DFT results

compound; space group; case; method; remark; result
Ag; Fm-3m; Mn on Ag's site; RPBE; -; local magnetic moment of the Mn defect atom along the cell's 4.29 μB
amorphous HfO2 capacitor with TiN(001) electrodes; -; model's 14 N atoms bonded to five Ti and one Hf in the electrode in a stack; PBEsol on r2SCAN geometries; "atoms' shifts narrowly missed their lab check; one small model of the interface; the stack has a lower, rebuilt form"; "mean initial-state N 1s binding-energy shift (relative to the mean line inside the electrode) 0.01 eV; lowest initial-state N 1s binding-energy shift (relative to the mean line inside the electrode) -0.18 eV; highest initial-state N 1s binding-energy shift (relative to the mean line inside the electrode) 0.19 eV"